Calculated properties

Crystal, Space group, Theory, Formation energy from the elements [eV/atom], experiment
zavaritskite (bismuthyl fluoride), -, HSE06, -1.76, -
H4P2O2, P21, r2SCAN+D4, -0.69, -
TaOCl₂ (tantalum oxydichloride), C2/m, vdW-DF3-opt2, -2.05, TaOCl2 (phase not stated): formation enthalpy = -188 kcal/mol (298 K)
BeMn2O4, P21/c, r2SCAN+U, -2.29, -